Computed values

The reaction Ru(acac)2* + H2 → RuH(acac)* + Hacac on amorphous Ta2O5 with 4.7 OH per nm², carrying the product of O-H* + Ru(acac)3 → O-Ru(acac)2* + Hacac (simulation cell cross-section 1.27 nm²) was studied in HSE06-D3(BJ)//r²SCAN+rVV10 (remark: not checked against measurements; a higher saddle may lie on the way; an unconfirmed saddle; one patch of a glass that a learned potential made; the slab has a lower form), where its activation energy from the adsorbed state equals 1.42 eV. The reaction C5H13O3Si* + H2 → C5H14O3Si + H* at a full inhibitor layer of trimethoxy(propyl)silane (bound by Si(nPr)(OMe)3 + H* → SiC5H13O2* + CH4O; 1.8 per nm²) on TiN(111), with a full layer of O in the places of the next N, and H on one O in three (1.62 nm² cell) was studied in r²SCAN+rVV10 (remark: this method missed its lab check on layers' densities and losses), where its activation energy from the adsorbed state equals 2.51 eV, its TS energy relative to separated reactants equals 2.39 eV, its ΔEr for forming the adsorbed products from the non-interacting reactants equals 1.31 eV, its overall reaction energy, separated reactants to separated products equals 2.56 eV and its by-product desorption energy equals 1.25 eV. The reaction MoO2(acac)2 → C10H13MoO6* + H* (by C-H scission; MoO2(acac)2 = bis(acetylacetonato)dioxomolybdenum) at a full inhibitor layer of aniline (bound by aniline → C6H6N* + ½ H2; 2.7 per nm²), less one molecule per cell, on clean W(110) (supercell area 1.48 nm², p_gas = 10 Pa) was studied in transition-state theory on optB88-vdW//r²SCAN+rVV10 (remark: not checked against measurements; assumes that the H is carried off; with estimated vibrations), where its log10 of the site-normalized net reaction rate in s⁻¹ at 150 °C, with competing channels neglected equals 0.8, its log10 of the site-normalized net reaction rate in s⁻¹ at 250 °C, with competing channels neglected equals 3.1 and its log10 of the site-normalized net reaction rate in s⁻¹ at 350 °C, with competing channels neglected equals 4.0. HfCl4 adsorbed on a full inhibitor layer of pivalic acid (bound by tBuCOOH + OH* → C5H9O2* + H2O; 3.3 per nm²) on a-HfO2 (6.7 OH/nm²) (simulation cell cross-section 1.19 nm²) was studied in transition-state theory on optB88-vdW//r²SCAN+rVV10 (remark: not checked against measurements; it binds more strongly between the inhibitors; one patch of a glass that a learned potential made; rates may be too high at low temperature; with estimated vibrations), where its log10(k_des/s⁻¹) for molecular desorption at 150 °C equals 10.7, its log10(k_des/s⁻¹) for molecular desorption at 250 °C equals 11.9 and its log10(k_des/s⁻¹) for molecular desorption at 350 °C equals 12.6. Within ωB97M-V//r²SCAN+rVV10, tetrakis(dimethylamido)hafnium adsorbed on a full inhibitor layer of aniline (bound by aniline → C6H6N* + H*; 2.7 per nm²), less one molecule per cell, on bare noncrystalline Al2O3 (simulation cell cross-section 1.11 nm²) (remark: not checked against measurements; one patch of a glass that a learned potential made) is found to have an adsorption energy of the intact molecule, negative when bound of -1.44 eV. Within rev-vdW-DF2//r²SCAN+rVV10, the reaction C5H7O2* + H2 → Hacac + H* at a full inhibitor layer of acetylacetone (enol) (bound by Hacac + OH* → C5H7O2* + H2O; 2.5 per nm²) on Ru(0001) surface covered by disordered RuO2 with 3.8 OH/nm² (Ru native-oxide model) (simulation cell cross-section 1.57 nm²) (remark: r2SCAN+rVV10 missed its lab check on layers' densities and losses; its electronic state is in doubt; one patch of a glass that a learned potential made) is found to have an activation energy from the adsorbed state of 1.31 eV, a TS energy relative to separated reactants of 1.21 eV, a ΔEr for forming the adsorbed products from the non-interacting reactants of 0.30 eV, an overall reaction energy, separated reactants to separated products of 1.62 eV, an overall reaction energy, separated reactants to separated products (annealed surface) of 1.02 eV and a by-product desorption energy of 1.31 eV. The reaction Si-H* + Ru(tmm)(CO)3 → Si-Ru(CO)3(tmm·H)* (Ru(tmm)(CO)3 = tricarbonyl(trimethylenemethane)ruthenium) on Si(100)-(2×1), with one H on each dimer atom (1.18 nm² cell, gas at 10 Pa) was studied in transition-state theory on r²SCAN+rVV10 (remark: this method missed its lab check on sticking probabilities; from a constrained structure, not a true saddle; with estimated vibrations), where its decadic logarithm of the reverse reaction rate constant, k in s⁻¹, at 250 °C equals -10.0 and its log10 of the reaction probability at 250 °C equals -15.0. The reaction OH* + PhPO3H2 → C6H6O3P* + H2O (PhPO3H2 = phenylphosphonic acid) on methylated amorphous SiO2 with 2.8 Si-CH3/nm² and 1.4 OH/nm² (model of SiOCH) (simulation cell cross-section 1.45 nm²) was studied in optB88-vdW//r²SCAN+rVV10 (remark: r2SCAN+rVV10 missed its lab check on barriers; a higher saddle may lie on the way; one patch of a glass that a learned potential made; the slab may have a lower form), where its activation energy from the adsorbed state equals 1.10 eV and its TS energy relative to separated reactants equals -0.52 eV.